Calculated properties

[GGA-PBEsol] orthorhombic SrAlGaS4 (I222): me* = 0.43 m_0
[TASK] tetragonal Rb2MgCl2Br2 (I4/mmm): me* = 0.49 m_0
[MS1] orthorhombic SrS2O (Aea2): me* = 1.01 m_0
[rVV10] monoclinic ordered MoS0.5Se0.5Te (Cm): me* = 0.65 m_0
[TASK] trigonal SrPbZn2O2S2 (P3m1): me* = 0.34 m_0
[r2SCAN+rVV10] monoclinic Sr2Sc2O5 (C2/m): me* = 0.86 m_0
[HISS] monoclinic Ag2HgSiSeTe3 (Cm): me* = 0.13 m_0
[GGA-PBEsol] tetragonal ordered Mg0.5Hg0.25Zn0.25Se (I-4): me* = 0.12 m_0
[r2SCAN+D3(BJ)] monoclinic ordered GaTe0.5S0.5 (C2/m): me* = 0.31 m_0
[LDA] rhombohedral LaLuGa2O6 (R32): me* = 0.43 m_0
[r2SCAN+SOC] Rb4HfTe4 (I-42m): me* = 0.99 m_0
[GGA-PBEsol] monoclinic Y2NBr3 (C2/m): me* = 1.38 m_0